Within WC, the (110) surface plane of L10 NiZn [P4/mmm] (7.7 Å film) is found to have a density of electronic states g(E) within roughly 0.2 eV on either side of the Fermi level of 0.523 states/eV per atom. The (010) surface plane of orthorhombic SnGeN₂ [Ima2] (3.9 Å film) was studied in HSE06@PBE, where its ionization potential (IP) equals 5.47 eV. Within r2SCAN, monoclinic RuCoSi₂ [P2₁] is found to have a net spin moment of 0.25 μB per atom. The (101̄0) surface plane of wurtzite CdSe [P6₃mc] (7.5 Å film) was studied in rSCAN (remark: doubtful: it includes the strain energy of another functional's geometry), where its surface energy per unit area equals 0.31 J m-2. rhombohedral InVC₂ [R3m] was studied in LDA, where its me* equals 0.76 m₀. orthorhombic Si₉C [Imm2] was studied in Tersoff (force field) (remark: without LO-TO splitting), where its ω_max(Γ) equals 820 cm^-1. Neutral ruthenium on the aluminum site in tetragonal RuCuAl₄ [P4/mmm] (24-atom cell, from the pure elements) was studied in PBEsol, where its formation energy equals 0.82 eV. Within PBE, the neutral aluminum self-interstitial in AlAs (32-atom cell, Al-rich) (remark: doubtful: it includes the strain energy of another functional's geometry) is found to have a formation energy of 3.58 eV.